Computed values

Q: What does HISS give for a water molecule added to amorphous indium–zinc oxide (In:Zn = 2:1), either intact or as two hydroxyl groups (remark: a learned potential made the glass; not checked against measurements, and a related check on crystals missed)?
A: The standard deviation over sites neighbouring voids of the molecule → 2 OH dissociation energy is 0.43 eV.